At the HSE06-D3(BJ)//r2SCAN+rVV10 level, the reaction Mo(cht)(CO)3 → Mo(cht)(CO)2* + CO (Mo(cht)(CO)3 = tricarbonyl(cycloheptatriene)molybdenum) at a full inhibitor layer of acetic acid (bound by AcOH + OH* → C2H3O2* + H2O; 3.4 per nm²), less one molecule per cell, on amorphous SiO2 surface bearing 4.1 OH groups per nm² (in-plane cell area 1.45 nm²) (remark: not checked against measurements; from a constrained structure, not a true saddle; one patch of a glass that a learned potential made; the slab has a lower form) shows a transition-state energy (relative to the separated reactants) of 1.49 eV, an activation barrier (from the adsorbed state) of 2.34 eV and a shift of the transition-state energy by the inhibitor (inhibited less uninhibited surface, each at its best site) of 0.92 eV.